Within rev-vdW-DF2//r2SCAN+rVV10, the reaction O-H* + WCl5 → O-WCl4* + HCl on TiN(111) surface with a full O monolayer at bulk-continuation N sites, one in three O present as O-H (0.93 nm² cell) (remark: r2SCAN+rVV10 missed its lab check on barriers; a lower path may exist; other bonds change too) is found to have an apparent barrier (transition state vs. separated reactants) of -0.06 eV.
(cyclopentadienyl)tris(dimethylamido)hafnium adsorbed on a full inhibitor layer of trimethoxy(phenyl)silane (bound by SiPh(OMe)3 + H* → SiC8H11O2* + CH4O; 2.5 per nm²) on amorphous HfO<sub>2</sub> with 6.7 OH/nm² (1.19 nm² cell, gas at 10 Pa) was studied in transition-state theory on rev-vdW-DF2//r2SCAN+rVV10 (remark: not checked against measurements; one patch of a glass that a learned potential made; with estimated vibrations), where its log₁₀ of the equilibrium fractional surface coverage of the undissociated molecule at 250 °C, reactions excluded equals -9.2.
Within r2SCAN+rVV10, the reaction RuCp2 → Ru(C5H5)* + C5H5* (RuCp2 = bis(cyclopentadienyl)ruthenium) on amorphous InGaZnO<sub>4</sub> with 6.9 OH/nm² (1.16 nm² cell) (remark: one patch of a glass that a learned potential made; other bonds change too; the slab has a lower form) is found to have a length of the new Ru-O bond in the product of 2.08 Å and a length of the new C-In bond in the product of 2.28 Å.
Within transition-state theory on r2SCAN+rVV10, the reaction [C4H9S]* + Ru(tmm)(CO)3 → [C4H9S]Ru(tmm)(CO)2* + CO (Ru(tmm)(CO)3 = tricarbonyl(trimethylenemethane)ruthenium) at a full inhibitor layer of butanethiol (bound by BuSH → C4H9S* + H*; 0.7 per nm²) on a-SiO<sub>2</sub> in the dried state (surface concentration of free OH: 1.4/nm²) with Si sites that are strained and exposed (1.45 nm² cell, gas at 10 Pa) (remark: not checked against measurements; an unconfirmed saddle; one patch of a glass that a learned potential made; the slab has a lower form; with estimated vibrations) is found to have a base-10 logarithm of the Arrhenius A factor for reaction from the adsorbed precursor state in s⁻¹ at 250 °C of 12.6.
The reaction [C6H6N]* + Ru(tmm)(CO)3 → [C6H6N]Ru(tmm)(CO)2* + CO (Ru(tmm)(CO)3 = tricarbonyl(trimethylenemethane)ruthenium) at a full inhibitor layer of aniline (bound by aniline → C6H6N* + H*; 2.7 per nm²), less one molecule per cell, on Al<sub>2</sub>O<sub>3</sub> (amorphous, bare surface) (1.11 nm² cell, gas at 10 Pa) was studied in transition-state theory on rev-vdW-DF2//r2SCAN+rVV10 (remark: not checked against measurements; from a constrained structure, not a true saddle; one patch of a glass that a learned potential made; with estimated vibrations), where its log10 of the forward rate constant from the adsorbed state (s⁻¹) at 250 °C equals -11.2.
Within transition-state theory on r2SCAN+rVV10, the reaction Hf(NMe2)4 → C8H23HfN4* + H* (by C-H scission, on the surface's metal atoms; Hf(NMe2)4 = tetrakis(dimethylamido)hafnium) at a full inhibitor layer of aniline (bound by aniline → C6H6N* + ½ H2; 4.0 per nm²) on ruthenium (0001) surface with an ordered (2×2) oxygen adlayer in hcp hollows at 1/4 monolayer coverage (1.76 nm² cell, gas at 10 Pa) (remark: not checked against measurements; with estimated vibrations) is found to have an Arrhenius activation energy for reaction from the adsorbed state (250 °C) of 1.41 eV, a base-10 logarithm of the Arrhenius A factor for reaction from the adsorbed precursor state in s⁻¹ at 250 °C of 9.7, a log10 of the forward rate constant from the adsorbed state (s⁻¹) at 250 °C of -3.8 and a lg of the reactive collision probability at the surface at 250 °C of -17.1.
Within HSE06-D3(BJ)//r2SCAN+rVV10, the reaction C2H5O* + H2 → EtOH + H* at a full inhibitor layer of ethanol (bound by EtOH + OH* → C2H5O* + H2O; 5.7 per nm²) on wurtzite CoO(0001) with 5.7 bridging OH per nm² (a model of cobalt's native oxide) (1.40 nm² cell) (remark: r2SCAN+rVV10 missed its lab check on layers' densities and losses; includes a rearrangement of the surface; the reference surface relaxed to a lower form) is found to have an activation barrier relative to the adsorbed state of 0.68 eV.
Within transition-state theory on r2SCAN+rVV10, the reaction N-H* + NiCp2 → N-Ni(C5H5)* + CpH (NiCp2 = bis(cyclopentadienyl)nickel) on a-Si<sub>3</sub>N<sub>4</sub> with an areal density of 4.3 per nm² for NH<sub>2</sub> and 4.3 per nm² for NH (1.16 nm² cell, gas at 10 Pa) (remark: not checked against measurements; its edge-sharing tetrahedra may be unusually reactive; one patch of a glass that a learned potential made; the slab has a lower form) is found to have an E<sub>A</sub> (Arrhenius) for volatile product desorption at 250 °C of 0.73 eV, a log₁₀ of the Arrhenius prefactor for desorption of the gaseous reaction product, in s⁻¹, at 250 °C of 19.2 and a log10(k<sub>des</sub>/s⁻¹) of the gaseous product at 250 °C of 12.2.
Within HSE06-D3(BJ)//r2SCAN+rVV10, the reaction MoCl5 → MoCl4* + Cl* (opening one of the surface's Si-Si bonds) on 2×1-reconstructed Si(100) with both atoms of each dimer terminated by one Cl apiece (1.18 nm² cell) (remark: r2SCAN+rVV10 missed its lab check on barriers; a spin crossing wasn't calculated) is found to have an activation barrier relative to the adsorbed state of 1.41 eV and an apparent barrier (transition state vs. separated reactants) of 0.90 eV.
Within transition-state theory on r2SCAN+rVV10, the reaction HfCl4 → HfCl4* (between the inhibitors) at a full inhibitor layer of phenylphosphonic acid (bound by PhPO3H2 → PC6H6O3* + ½ H2; 4.7 per nm²), less one molecule per cell, on bare Cu(111) (1.48 nm² cell, gas at 10 Pa) (remark: not checked against measurements; from a constrained structure, not a true saddle; the inhibitors move aside, over an unknown barrier; the top may be a constrained point on the way into the layer; with estimated vibrations) is found to have an Arrhenius activation energy for reaction from the adsorbed state (250 °C) of 0.35 eV, a base-10 logarithm of the Arrhenius A factor for reaction from the adsorbed precursor state in s⁻¹ at 250 °C of 12.1, a log10 of the forward rate constant from the adsorbed state (s⁻¹) at 250 °C of 8.7, a decadic logarithm of the reverse reaction rate constant, k in s⁻¹, at 250 °C of -7.5 and a lg of the reactive collision probability at the surface at 250 °C of -2.9.
H2 adsorbed on hydroxylated monoclinic ZrO2(-111), with 4.5 bridging OH per nm², carrying the product of Mo(C6H6)2 → Mo(C6H6)* + C6H6 (1.33 nm² cell) was studied in r2SCAN+rVV10 (remark: not checked against measurements; the precursor's own reaction is doubtful), where its adsorption energy of the intact molecule, negative when bound equals -0.11 eV.
The reaction MoCl5 → MoCl4* + Cl* at a full inhibitor layer of bis(dimethylamino)dimethylsilane (bound by SiMe2(NMe2)2 + H* → SiC4H12N* + C2H7N; 2.0 per nm²) on amorphous MoO<sub>3</sub> surface bearing 4.1 OH groups per square nanometer, a model of the native oxide on Mo metal (1.46 nm² cell, gas at 10 Pa) was studied in transition-state theory on rev-vdW-DF2//r2SCAN+rVV10 (remark: not checked against measurements; a structure isn't fully relaxed; an unconfirmed saddle; one patch of a glass that a learned potential made; with estimated vibrations), where its log10 of the forward rate constant from the adsorbed state (s⁻¹) at 400 °C equals 12.0.
Within r2SCAN+rVV10, triisobutylaluminium adsorbed on a full inhibitor layer of (dimethylamino)trimethylsilane (bound by SiMe3(NMe2) → SiC5H14N* + ½ H2; 2.0 per nm²), less one molecule per cell, on bare Mo(110) surface (1.54 nm² cell) (remark: not checked against measurements) is found to have an adsorption energy of the intact molecule, negative when bound of -2.25 eV.
The reaction C7H18NO2Si* → C3H8N* + C4H10O2Si* at a full inhibitor layer of (3-aminopropyl)triethoxysilane (bound by APTES → SiC7H18NO2* + C2H5O*; 1.3 per nm²) on bare W(110) surface (1.48 nm² cell) was studied in transition-state theory on r2SCAN+rVV10 (remark: this method missed its lab check on layers' densities and losses; the products may lie far above their lowest places; with estimated vibrations), where its decadic logarithm of the reverse reaction rate constant, k in s⁻¹, at 250 °C equals 6.4.
The reaction Mo(cht)(CO)3 → C10H7MoO3* + H* (by C-H scission, on the surface's metal atoms; Mo(cht)(CO)3 = tricarbonyl(cycloheptatriene)molybdenum) on pristine cubic TaN(100), distorted (1.54 nm² cell) was studied in RPBE//r2SCAN+rVV10 (remark: r2SCAN+rVV10 missed its lab check on barriers; a structure isn't fully relaxed; its electronic state is in doubt; the ideal slab's distortion is peculiar to this cell), where its apparent barrier (transition state vs. separated reactants) equals 0.11 eV.
Bis(ethylcyclopentadienyl)ruthenium adsorbed on a full inhibitor layer of acetic acid (bound by AcOH + OH* → C2H3O2* + H2O; 3.8 per nm²), less one molecule per cell, on non-crystalline RuO<sub>2</sub> skin on Ru(0001) carrying 3.8 OH groups per nm² (native oxide of ruthenium, modelled) (1.57 nm² cell) was studied in r2SCAN+rVV10 (remark: a better pose may have been missed; one patch of a glass that a learned potential made; the reference layer relaxed to a lower form), where its minimum H(molecule)–O(surface) distance equals 2.40 Å, its vertical position of the precursor's Ru atom relative to the topmost non-hydrogen atom of the unperturbed layer, positive above equals 0.0 Å and its net Bader charge of the adsorbed molecule equals 0.14 e.
The reaction MoO2Cl2 → MoO2Cl* + Cl* at a full inhibitor layer of aniline (bound by aniline + OH* → C6H6N* + H2O; 3.3 per nm²) on OH-terminated hexagonal La<sub>2</sub>O<sub>3</sub>(0001) at a coverage of 10.0 OH nm⁻² (1.20 nm² cell) was studied in rev-vdW-DF2//r2SCAN+rVV10 (remark: not checked against measurements; other bonds change too; the slab has a lower form; the surface has many forms, and lower ones may exist), where its reaction energy to the adsorbed products, relative to the separated reactants equals -1.16 eV.
The reaction C6H11* + H2 → C6H12 + H* at a full inhibitor layer of 3-hexyne (bound by hexyne + H* → C6H11*; 2.7 per nm²) on amorphous WO<sub>3</sub> surface bearing 4.1 OH groups per square nanometer, a model of the native oxide on W metal (1.46 nm² cell) was studied in r2SCAN+rVV10 (remark: this method missed its lab check on layers' densities and losses; an approximate top, which may be no true saddle; one patch of a glass that a learned potential made), where its activation barrier relative to the adsorbed state equals 2.74 eV and its apparent barrier (transition state vs. separated reactants) equals 2.67 eV.
Within rev-vdW-DF2//r2SCAN+rVV10, tetrakis(ethylmethylamido)hafnium adsorbed on bare TiC(100) slab (1.21 nm² cell) (remark: not checked against measurements; crowded by its periodic images) is found to have an adsorption energy of the intact molecule, negative when bound of -2.11 eV.
Within transition-state theory on rev-vdW-DF2//r2SCAN+rVV10, H2 adsorbed on Cu2O(100) with 5.6 bridging OH per nm² (a model of copper's native oxide), carrying the product of CoCp(CO)2 → C7H4CoO2* + H* (by C-H scission) (1.43 nm² cell, gas at 10 Pa) (remark: not checked against measurements; the precursor's own reaction is doubtful) is found to have a log₁₀ of the equilibrium fractional surface coverage of the undissociated molecule at 250 °C, reactions excluded of -7.9.
Within transition-state theory on HSE06-D3(BJ)//r2SCAN+rVV10, the reaction O-H* + MoO2Cl2 → O-MoO2Cl* + HCl on rutile SnO<sub>2</sub>(110) terminated by 4.7 terminal and 4.7 bridging OH groups per nm² (1.29 nm² cell, gas at 10 Pa) (remark: r2SCAN+rVV10 missed its lab check on sticking probabilities; sensitive to the slab's thickness) is found to have an Arrhenius activation energy for reaction from the adsorbed state (250 °C) of 0.61 eV, a log10 of the forward rate constant from the adsorbed state (s⁻¹) at 250 °C of 7.4, a decadic logarithm of the reverse reaction rate constant, k in s⁻¹, at 250 °C of 9.8 and a lg of the reactive collision probability at the surface at 250 °C of -0.4.
Within transition-state theory on optB88-vdW//r2SCAN+rVV10, the reaction [C4H7O]* + MoO2Cl2 → Cl* + [C4H7O]MoO2Cl* at a full inhibitor layer of butanal (bound by butanal → C4H7O* + ½ H2; 5.4 per nm²), less one molecule per cell, on bare Pt(111) surface (1.67 nm² cell, gas at 10 Pa) (remark: not checked against measurements; from a constrained structure, not a true saddle; the product can fall back, so it assumes a further step that takes 1 s; the reference layer relaxed to a lower form; the top may be a constrained point on the way into the layer; with estimated vibrations) is found to have a lg(r<sub>net</sub> / s⁻¹) per site, competing pathways excluded, T = 250 °C of -15.1, a lg(r<sub>net</sub> / s⁻¹) per site, competing pathways excluded, T = 400 °C of -14.8 and a lg(r<sub>net</sub> / s⁻¹) per site, competing pathways excluded, T = 550 °C of -14.5.
Within transition-state theory on optB88-vdW//r2SCAN+rVV10, the reaction [C4H9S]* + Ru(EtCp)2 → EtCp* + [C4H9S]Ru(EtCp) (Ru(EtCp)2 = bis(ethylcyclopentadienyl)ruthenium) at a full inhibitor layer of butanethiol (bound by BuSH + OH* → C4H9S* + H2O; 5.5 per nm²), less one molecule per cell, on wurtzite ZnO(0001) surface hydroxylated with 5.6 OH/nm² at bridging sites (1.44 nm² cell, gas at 10 Pa) (remark: not checked against measurements; from a constrained structure, not a true saddle; the polar slab has an unscreened field; with estimated vibrations) is found to have a log10 of the forward rate constant from the adsorbed state (s⁻¹) at 250 °C of -39.4.